crystal  symmetry  functional  α<sub>c</sub> (300 K, r²SCAN) [10⁻⁶/K]  observed
columbite MgNb<sub>2</sub>O<sub>6</sub>  -  r²SCAN, quasi-harmonic to first order  5.8  -
PrScO3  Pnma  r²SCAN, quasi-harmonic to first order  9.8  -
TbNbO4  I41/amd  r²SCAN, quasi-harmonic to first order  11.4  -
NaBa<sub>3</sub>Nd<sub>3</sub>Si<sub>6</sub>O<sub>20</sub>  Ama2  r²SCAN, quasi-harmonic to first order  12.1  -
Lu<sub>2</sub>ZrO<sub>5</sub>  Cmc2<sub>1</sub>  r²SCAN, quasi-harmonic to first order  5.2  -
GeSi<sub>2</sub>  R-3m  r²SCAN, quasi-harmonic to first order  4.1  -
CaHf(BO<sub>3</sub>)<sub>2</sub>  R-3  r²SCAN, quasi-harmonic to first order  13.3  -
calcite LuBO<sub>3</sub>  -  r²SCAN, quasi-harmonic to first order  12.0  linear thermal expansion coefficient 13 10⁻⁶/K (calcite, along c)
BaCeO<sub>3</sub>  Pnma  r²SCAN, quasi-harmonic to first order  9.9  linear thermal expansion coefficient 11.2 10⁻⁶/K (298 to 1000 K)